r2SCAN with HSE06 band edges gives an interstitial H atom in CuPt-type GaInP₂ a transition level above valence band (+1/-1) of 1.13 eV and a transition level below conduction band (+1/-1) of 0.36 eV.